Calculated properties

a (211)-oriented As2Ni4Sc surface (space group P4_2/mnm, no. 136) (treated as non-magnetic) was studied in r2SCAN, where its E_surf equals 1.47 J m-2. The (010) surface of CaB2C6 (space group Fmm2) was studied in r2SCAN, where its vacuum work function equals 2.46 eV. Sr2CoSi2O7 (space group C2/c) was studied in r2SCAN+U, where its mean atomic volume equals 13.7 Å3/atom. Within HSE06, BaCu2O2 (space group I4_1/amd, no. 141) is found to have a theoretical Eg of 2.58 eV. Within r2SCAN+rVV10, NiV3 (space group Pm-3n, no. 223) is found to have a theoretical Eg of 0.00 eV. In experiments on it, the band gap is 0 eV (A15, a metal, no gap). Within HSE06, Ag3Hf2F14 (space group P-1) is found to have a theoretical smallest direct gap of 2.88 eV and a theoretical fundamental gap including spin–orbit effects of 2.85 eV. Within revTPSS, As2CaNi2 (space group I4/mmm, no. 139) is found to have a mass density of 6.36 g/cc and a DOS at the Fermi level of 0.48 per eV per atom. Within r2SCAN+U, Ca5Cu6O12 (space group P2/c, no. 13) is found to have a largest site-resolved magnetic moment of 0.66 Bohr magnetons, a saturation magnetisation μ_0M_s of 0.00 T and a min(E_non-FM) − EFM of -3 meV per magnetic atom.